Calculated properties

Formula	Space group	System	experiment	Method	Remark	Result
tetragonal ZrPdAg	P4/nmm, tetragonal	-	-	MACE-MPA-0 (machine-learned potential)	-	elastic modulus C44 50.94 GPa; polycrystalline Poisson's ratio ν (Hill average) 0.334
monoclinic Au₂Al₂SSe₃	C2, monoclinic	-	-	PBEsol	-	average high-frequency dielectric constant 8.635; directionally averaged long-wavelength refractive index 2.939
VP	Cmcm	-	-	r2SCAN	-	lowest ω_opt(Γ) (< 0 if imaginary) 155.4 1/cm
monoclinic Lu₄Te₃S₃	Pm, monoclinic	-	-	vdW-DF2	doubtful	electron effective mass m* 0.54 m0
tetragonal AgCuIn₂Te₄	I4̄, tetragonal	at 4 GPa	-	PBEsol0	-	computed E_gap 1.68 eV
tetragonal NbSi₂C₃	I4̄m2, tetragonal	-	-	HSE06	-	average DOS within approximately ±0.2 eV of the Fermi level 0.318 states/eV per atom
tetragonal Cs₂LiAuF₆	I4/mmm, tetragonal	+2.25% shear strain between [110] and [001]	-	DD-r2SCANH	-	computed E_gap 6.15 eV
2H-SiC	P63mc	-1.5% biaxial strain in the (11-20) plane	unstrained SiC (2H, P63mc): band gap = 3.3 eV (indirect)	DD-r2SCANH	-	computed E_gap 3.44 eV
NOClF4	I4cm	at 3 GPa	-	r2SCAN+D3(BJ)	-	volume per atom 12.6 Å^3/atom
cubic Ca₂AuP	Fm3̄m, cubic	-	-	PET-OMat-S (machine-learned potential)	-	lowest ω_opt(Γ) (< 0 if imaginary) 83.96 1/cm; average lattice thermal conductivity at 300 K 1.652 W/(m K); average lattice thermal conductivity of the isotopically pure crystal at 300 K 1.659 W/(m K)
monoclinic HgTl₂PbCl₄	C2/m, monoclinic	-	-	PBE0+SOC	-	computed E_gap 3.22 eV
tetragonal Mn₂GaGe	I4mm, tetragonal	-	-	PET-OMat-S (machine-learned potential)	-	bulk modulus B0 125 GPa
monoclinic Li₅TlO₄	P2/m, monoclinic	-	-	LDA	doubtful: it includes the strain energy of another functional's geometry	formation energy from the elements -1.79 eV/atom
AuGeTe4	C2/m	+1.2% biaxial strain in the (010) plane	-	PBEsol	-	volume per atom 26.2 Å^3/atom
rhombohedral As₂Te₃	-	-3% uniaxial strain along [0001]	-	LDA	-	lowest ω_opt(Γ) (< 0 if imaginary) 43.01 1/cm
Ni2C	Pnnm	-	-	LDA	-	average DOS within approximately ±0.2 eV of the Fermi level 0.245 states/eV per atom